Calculations on an O atom (bonded to 1 In and 2 Ga; 2.50 Å from the defect) at an O vacancy holding one H (charge -1; as H on metal; the missing O was bonded to 1 In, 2 Ga and 1 Zn; nearest metals Ga at 1.9 Å, Ga at 2.2 Å, In at 2.3 Å, Ga at 2.9 Å and Zn at 3.0 Å) in underdense amorphous InGaZnO4 of density 4.75 g/cm³ with HSE06 on r2SCAN geometries (remark: such values missed their lab check; a learned potential made the glass; metals trap two of the electrons, and in HSE06 such forms are almost never as stable as charge +1) yield a quadrupole coupling C_Q of ¹⁷O of 5.67 MHz.